Calculated properties

| formula | space group | theory | E_f [eV per atom] |
|---|---|---|---|
| V2Cr2Si | R-3m, #166 | r2SCAN | -0.3 |
| Cs5GeO3(NH)(NH2) | Pc, #7 | r2SCAN | -1.0 |